Computed values

Crystal	Space group	Functional	Result
Ca2LaRhPt2Pb3	Amm2	DFT (r2SCAN)	ε_2^inter(0.5 eV) 43; ε_2^inter(0.75 eV) 29; ε_2^inter(1 eV) 24; ε_2^inter(1.25 eV) 29; ε_2^inter(1.5 eV) 24; ε_2^inter(2 eV) 19
9R sodium	-	DFT (r2SCAN)	ε_2^inter(3 eV) 0.09; ε_2^inter(5 eV) 0.03
Sc-Os-Al compound Sc6Os7Al16	Fm-3m	DFT (r2SCAN)	ε_2^inter(3 eV) 9.5; ε_2^inter(5 eV) 9.5
magnesium platinum germanide Mg2Pt9Ge	P4/mmm	DFT (r2SCAN)	ε_2^inter(0.5 eV) 46; ε_2^inter(0.75 eV) 39; ε_2^inter(1 eV) 32; ε_2^inter(1.25 eV) 27; ε_2^inter(1.5 eV) 31; ε_2^inter(2 eV) 36
strontium palladium copper arsenide Sr2PdCuAs4	Amm2	DFT (r2SCAN)	ε_2^inter(3 eV) 7.1; ε_2^inter(5 eV) 8.1
Nb-W-Mo compound Nb3W2Mo	Cmmm	DFT (r2SCAN)	ε_2^inter(0.5 eV) 50; ε_2^inter(0.75 eV) 30; ε_2^inter(1 eV) 26; ε_2^inter(1.25 eV) 25; ε_2^inter(1.5 eV) 27; ε_2^inter(2 eV) 18
Nb-Ru-Ir compound Nb3Ru3Ir2	Pmmm	DFT (r2SCAN)	ε_2^inter(0.5 eV) 101; ε_2^inter(0.75 eV) 63; ε_2^inter(1 eV) 49; ε_2^inter(1.25 eV) 35; ε_2^inter(1.5 eV) 34; ε_2^inter(2 eV) 34
La-Fe-Al compound LaFeAl9	P6_3/mmc	DFT (r2SCAN)	ε_2^inter(0.5 eV) 85; ε_2^inter(0.75 eV) 67; ε_2^inter(1 eV) 58; ε_2^inter(1.25 eV) 48; ε_2^inter(1.5 eV) 44; ε_2^inter(2 eV) 31
TiNi6Cu	P4/mmm	DFT (r2SCAN)	ε_2^inter(3 eV) 16; ε_2^inter(5 eV) 7.2
La-Mg-Zn compound La5MgZn4	P4/mmm	DFT (r2SCAN)	ε_2^inter(3 eV) 8.1; ε_2^inter(5 eV) 6.0
Co2NiPdN	P4/mmm	DFT (r2SCAN)	ε_2^inter(0.5 eV) 55; ε_2^inter(0.75 eV) 37; ε_2^inter(1 eV) 32; ε_2^inter(1.25 eV) 31; ε_2^inter(1.5 eV) 28; ε_2^inter(2 eV) 21
Mg-Ni-Ir compound MgNi2Ir	Cmmm	DFT (r2SCAN)	ε_2^inter(3 eV) 11; ε_2^inter(5 eV) 5.8